Computed values

[r²SCAN] Mg1 S3 Se1 Zn3 in Amm2: static dielectric constant = 8.2
[MS2] nickel germanide (NiGe) in P4/nmm: calculated band gap = 0.00 eV